Simulation summary

1. C₁₆H₁₆ClN₃O₄ in P1̄: r²SCAN+rVV10 effective hole mass 23° away from the [101̄] direction 18 mₑ, effective hole mass 12° away from the [11̄0] direction 47 mₑ